Q: What does ωB97X-D3(BJ) give for gaseous RhCp(CO)(OH2)⁻ (doublet, in loosely held pieces, anion of: aqua(carbonyl)(cyclopentadienyl)rhodium)?
A: The zero-point energy is 3.095 eV.

Task: estimate the r2SCAN + Boltzmann transport with a constant mean free path result for YRuSi (Pnma) (r2SCAN structure, axes b < a < c) (remark: this method missed its lab check; so anisotropic that a polycrystal's value can lie far from the mean).
Answer: apparent carrier density from the size of the mean Hall coefficient at 295 K 0.977 ×10²² cm⁻³ and Hall mobility at 295 K per nm of mean free path 3.81 cm²/(V s)

Q: What does ωB97M-V//PBE0-D3(BJ) give for the gas-phase reaction Ir(dmap)3 → Ir(dmap)2 + dmap (dmap: 1-dimethylamino-2-propoxo) (remark: not checked against measurements; the functionals disagree widely)?
A: The bond dissociation enthalpy at 298 K is 236.2 kJ/mol, the Gibbs energy of reaction at 298 K and 1 bar is 157 kJ/mol, the Gibbs energy of reaction at 500 K and 1 bar is 104 kJ/mol and the Gibbs energy of reaction at 700 K and 1 bar is 52 kJ/mol.

Q: What does transition-state theory on r2SCAN+rVV10 (no better than guessing on published processes) give for the initial uptake of bis(cyclopentadienyl)dimethylhafnium after the inhibitor aniline (100 Pa; a layer with a one-molecule gap in each cell wherever it stays) on bare W(110) surface versus an amorphous Si3N4 surface with 4.3 NH2 per nm² and 4.3 NH per nm² (partial pressure of the precursor: 10 Pa) (remark: this method missed its lab check on sticking probabilities; first steps on ideal surfaces, not a film's selectivity; one patch of a glass that a learned potential made; the slab has a lower form; this approach missed its lab check on selectivity; uptake on W(110) is rough)?
A: The log10 of the uptake rate on W(110) over that on Si3N4 (150 °C) is 8.1.